Computed values

We ran MACE-MPA-0 (machine-learned potential) on monoclinic AlO₆ScY₂ (C2/m) and found that its formation energy from the elements is -3.51 eV per atom.
When CoNi3Mn2 (P3m1) is calculated with r²SCAN, the density of states N(E) averaged over approximately EF ± 0.2 eV is 1.064 states/eV per atom, the spin polarization around the Fermi energy is -43.21 % and the highest spin magnetic moment among all atomic sites is 3.257 Bohr magnetons.